Computed values

fluorinated α-Al2O3(0001), with 15.3 bridging F per nm², then modified (O replaced by 2 F: 0.7 per nm²), recoil ejection of AlF from the surface, kick along the outward normal to the group AlF as a whole, which has 3 Al-F bonds to the surface and whose Al lies 1.63 Å below the highest atom, 1.37 nm² cell at 0 K, one trajectory after a recoil of 17.78 eV, the departing fragment being the kicked atoms with any ligands that hung on them, less any that have broken away
functional: r2SCAN molecular dynamics
perpendicular kinetic energy of the ejecting fragment, t = 77.67 fs: 1.26 eV
perpendicular kinetic energy of the ejecting fragment, t = 104.21 fs: 0.37 eV

initially bare amorphous HfO2, then modified (added HCl: 5.0 per nm²), recoil ejection of HfCl3 from the surface, kick along the outward normal to the group HfCl3 as a whole with ligands that it shared with its neighbours, which has 3 Hf-O and 2 Cl-Hf bonds to the surface and whose Hf lies 2.27 Å below the highest atom, 1.19 nm² cell at 0 K, one trajectory after a recoil of 11.77 eV, the departing fragment being the kicked atoms with any ligands that hung on them, less any that have broken away
functional: r2SCAN molecular dynamics
remark: may be off, as the trajectory didn't conserve energy well; a learned potential made the glass
perpendicular kinetic energy of the ejecting fragment, t = 231.97 fs: 1.73 eV
perpendicular kinetic energy of the ejecting fragment, t = 280.81 fs: 1.46 eV
perpendicular kinetic energy of the ejecting fragment, t = 336.7 fs: 1.09 eV